Computed values

Formula & Symmetry & Functional & 46 component of the elastic stiffness tensor in Voigt notation [GPa] \\
\hline
monoclinic YMg11Au & C2/m & DFT-r2SCAN & -0.5 \\